First-principles data

When Al5P2AsBi2 (C2) is calculated with optPBE-vdW, the cell volume per atom is 25.8 Å3/atom.
When Zr3NiO (Cmcm) (-1% biaxial strain in the (001) plane) is calculated with MACE-MPA-0 (machine-learned potential), the lowest q = 0 optical phonon frequency ν_opt (minus sign if imaginary) is 66.58 cm⁻¹.
When ordered HgSe0.25Te0.75 (Amm2) (lattice fixed to that of Cd4SeTe3) is calculated with r²SCAN, the average nearest-neighbor distance ⟨dNN⟩ is 2.753 Å and the mean bond length between the Hg site and its 4 nearest neighbours is 2.795 Å.
We ran GGA-PBEsol on chalcopyrite CuBS2 (ε_[001] = +1.5%, uniaxial) (remark: without LO-TO splitting) and found that its highest Γ-point phonon frequency is 651 cm⁻¹.
When LaBiO2Cl2 (P4mm) is calculated with r²SCAN, the theoretical bandgap is 2.98 eV.
When intermetallic Cs2K2ZnBi2 (R-3m) is calculated with SOGGA, the lowest q = 0 optical phonon frequency ν_opt (minus sign if imaginary) is 19.49 cm⁻¹.
We ran vdW-DF2 on VO (vanadium oxide) (R-3m) and found that its theoretical bandgap is 0.00 eV.
We ran LDA on InGa2Al2P3Sb2 (Cm) (remark: doubtful: it includes the strain energy of another functional's geometry) and found that its ΔEf is -0.27 eV/atom.
When NbVN2 (niobium vanadium nitride) (Imm2) is calculated with r²SCAN, the N(E) within ~0.2 eV of EF is 0.119 states/eV per atom.
When intermetallic Ba2Li (I4/mcm) is calculated with GGA-PBEsol, the cell volume per atom is 47.2 Å3/atom.
We ran DD-r2SCANH on HfSeH2 (R3m) (-1.5% isotropic strain within the (0001) plane) and found that its theoretical bandgap is 1.04 eV.
We ran GGA-PBEsol on FrPdH (Cmcm) (remark: without LO-TO splitting) and found that its highest Γ-point phonon frequency is 1515 cm⁻¹.